HSE06 predicts that Cr_Cu in delafossite LaCuO2 (1 of 8 replaced) has a substitution energy of -0.16 eV. r2SCAN predicts that TiNb2V2B6 (Cmmm) has an a-axis length of 3.059 Å, a lattice parameter b of 22.10 Å and a cell parameter along the c axis of 3.184 Å. HSE06 gives MgIn7La4Pt2Li2 (P1) (remark: doubtful: it includes the strain energy of another functional's geometry) a formation energy from the elements of -0.66 eV per atom. r²SCAN+D4 predicts that the (11-20) surface of K2Hg2AsSb (P3m1) (7.0 Å film) has a conduction band minimum below the vacuum level of 3.57 eV. rVV10 predicts that a nanosheet of Hf3ZrTiSe10 (Cm, monoclinic) (2 monolayers) has a calculated direct gap Eg,dir of 0.162 eV. HSE06 predicts that Ta_V in VCuAl (P4/nmm, tetragonal) (1 of 8 replaced) has a substitution energy of 0.61 eV. PET-MAD-S 1.6 (machine-learned potential) gives the (010) surface of Ge3SSeTe (Cm, monoclinic) (slab thickness = 5.9 Å) a surface energy γ of 0.39 J m⁻². r2SCAN gives Ta2W2VC5 (I4/mmm) a N(E) within ~0.2 eV of EF of 0.462 states/eV per atom. LDA predicts that a neutral Cd vacancy (site 1 of 8) in Cd8S3Se5 (P3m1) (48-atom cell) (remark: doubtful: the moment doesn't fit the electron count, so bands are partly filled on this k-mesh) has a total spin moment per cell of 0.556 μ_B and a max. atomic spin moment ms of 0.140 μ_B. LDA predicts that Ba3SrNb2O9 (P-3m1, trigonal) has a calculated largest gap near EF of 2.839 eV and a calculated ε(lowest unoccupied) − ε(highest occupied) of 2.839 eV. HSE06 gives NiCuAl2 (Cm) a N(E) within ~0.4 eV of EF of 0.349 states/eV per atom. HSE06 predicts that neutral v_Pd in BaPd2Al (R-3m, rhombohedral) (relative to the pure elements, supercell of 52 atoms) (remark: doubtful: it includes the strain energy of another functional's geometry) has a formation enthalpy of 1.65 eV. optB86b-vdW predicts that Mn3Fe8Si5 (Pm-3m) (remark: doubtful: it includes the strain energy of another functional's geometry) has a formation energy from the elements of -0.41 eV per atom. PBEsol+D3(BJ) gives the (010) surface of RbTlCdSe2 (C2/m) (8.8 Å film) a calculated electronic band gap of 1.90 eV. r2SCAN predicts that Sc_Cd in monteponite (CdO) (1 of 16 replaced) has an a-axis length of 4.724 Å, an avg. dopant–NN distance (6 neighbors) of 2.183 Å and a relative change in mean atomic volume of -0.014 %. r2SCAN predicts that NbVO4 (Cmcm, orthorhombic) (remark: doubtful: two programs disagree under PBEsol) has a formation energy from the elements of -2.72 eV per atom. r2SCAN gives Al substituting for Ga in Mg2Ir5GaB2 (P4/mbm) (1 in 4) (remark: doubtful) a N(E) within ~0.4 eV of EF of 0.267 states/eV per atom. r²SCAN+rVV10 predicts that HfNbS2Te2 (Cm) (remark: doubtful: the average over energy may be far from the value at the Fermi level itself, and can even change the other way) has a N(E) within ~0.4 eV of EF of 0.456 states/eV per atom. LDA predicts that In2Te (Cmcm, orthorhombic) has a N(E) within ~0.2 eV of EF of 0.424 states/eV per atom. r2SCAN predicts that Pt_Ag (12-fold site) in Ag2Cu3Al5 (Cm, monoclinic) (16.7% Pt doping) has a N(E) within ~0.4 eV of EF of 0.202 states/eV per atom. PBEsol gives the (10-10) surface of FePt2 (P-62m, hexagonal) (slab thickness = 19.1 Å) a surface energy γ of 2.07 J m⁻². PET-OMat-S (machine-learned potential) predicts that CrPt4 (I4/m) has a volume per atom of 15.0 A^3/atom. PET-MAD-S 1.6 (machine-learned potential) gives ZrTiAs2 (P63mc) a Hill shear modulus of 69.03 GPa, a VRH-averaged elastic modulus E of 170.7 GPa, an elastic stiffness coefficient c11 of 173.6 GPa, an elastic stiffness coefficient c12 of 59.90 GPa, an elastic stiffness coefficient c13 of 82.82 GPa and an elastic stiffness coefficient c33 of 174.9 GPa. HSE06 gives Ga substituting for Ge (site 3 of 6) in Sn2Ge6Se3Te5 (Pm) (8.33% Ga) a calculated ε(lowest unoccupied) − ε(highest occupied) of 0.000 eV. HSE06 gives BaPdSi3 (I4mm, tetragonal) (remark: doubtful: it includes the strain energy of another functional's geometry) a formation energy from the elements of -0.53 eV per atom. r²SCAN+D3(BJ) gives a sheet of Pt4S3Se5 (Pm) (1 layer) (remark: doubtful) a conduction band minimum below the vacuum level of 4.38 eV. SOGGA predicts that BeLa3LuS7 (P6_3, hexagonal) has a formation energy from the elements of -1.89 eV per atom. rev-vdW-DF2 gives a nanosheet of MnS2 (R-3m, rhombohedral) (2 monolayers) an average nearest-neighbor distance of 2.318 Å, a height difference Δz between the highest and lowest atoms of 8.480 Å and an average interlayer spacing of 5.777 Å. r2SCAN predicts that ordered Ta1.5Nb0.5S5 (P1, triclinic) has an orientationally averaged effective hole mass (harmonic average) of 0.470 m_0 and an alloy formation enthalpy from the C2/c parent compounds Ta2S5 and Nb2S5 of 0.262 meV/atom. AM05 predicts that neutral v_As (site 1 of 2) in In8N3As5 (I-4m2, tetragonal) (32-atom supercell) has a N(E) within ~0.4 eV of EF of 0.191 states/eV per atom. HSE06 predicts that Nb substituting for Co in B20 CoSi (P213) (1 in 16) has a calculated ε(lowest unoccupied) − ε(highest occupied) of 0.000 eV. PBEsol gives P_N in Ti4WC4N (R-3m, rhombohedral) (1 of 4 replaced) a substitution energy of 3.41 eV.